Al(CH3)3* + RuCl4* -> Al(CH3)3Cl* + RuCl3* on Al-terminated RuAl (100)
functional: rev-vdW-DF2
remark: close to its periodic image, so may depend on the cell's size; further bonds break past the saddle
ruthenium-chlorine distance in the activated complex (bond being broken): 2.96 angstrom
Al···Cl distance in the TS geometry (bond making): 3.54 angstrom
abs(ν$_{imag}$) at the TS, rigid slab: 118 cm^-1
net QTAIM charge on the adsorbate in the transition state: -3.38 e
zero-point energy correction to the forward activation energy: 0.01 eV

surface reaction between RuCl4* and BH2* giving RuCl3* and BH2Cl* on ruthenium (0001)
functional: rev-vdW-DF2
remark: further bonds break past the saddle
ruthenium-chlorine distance in the activated complex (bond being broken): 2.54 angstrom
Cl···B distance in the TS geometry (bond making): 2.30 angstrom
abs(ν$_{imag}$) at the TS, rigid slab: 92 cm^-1
net QTAIM charge on the adsorbate in the transition state: -1.37 e
zero-point energy correction to the forward activation energy: -0.02 eV